Computed values

S5 Se1 Sn3 [Cm, #8]; r²SCAN+rVV10; calculated smallest direct gap: 1.511 eV
Co1 Ir1 Rh1 W1 [I-4m2, #119]; PET-OMat-S (machine-learned potential); lowest optical phonon at the zone centre (negative if imaginary): 129.8 cm⁻¹
Ag2HgO4 [I41/a]; r2SCAN; density: 8.887 g/cm³; mean distance to the nearest neighbour: 2.063 Å; lattice constant a: 5.954 Å; lattice constant c: 10.13 Å; mean distance from the Hg site to its 8 nearest neighbours: 2.500 Å
Hf1 N2 Nb1 [P-6m2, #187], SL with (m, n) = (1, 1); PBEsol; bulk modulus: 305 GPa
Mo1 Ru2 W3 [Cmmm, #65]; HISS (remark: without LO-TO splitting); top optical phonon: 274 cm-1
Ca1 Ga2 Mg4 Sn2 Sr1 [Amm2, #38]; r2SCAN; energy of formation: -0.45 eV/atom
Al1 B2 Ga1 Sb4 [Pmm2, #25]; PBEsol; volume: 23.0 Å³/atom
PbHg4SeTe4 [R3m]; optB88-vdW; energy of formation: -0.17 eV/atom
Ag1 Cl6 In1 Li2 [R3, #146]; PBEsol; calculated band gap: 2.08 eV
MoNi2Si2 [P4/mbm]; LDA; density of states within about 0.2 eV of the Fermi level: 0.159 states/eV per atom
F6 Mg1 Si1 [R-3, #148]; SevenNet-0 (machine-learned potential); bulk modulus: 38 GPa
Pb4 S4 Se1 Sn1 [R-3m, #166], (0001) plane strained biaxially by -1%; HSE06; volume: 26.4 Å³/atom